## LaRuPtSi₂ (P4/nmm)
HSE03 results
calculated band gap E_g: 0.00 eV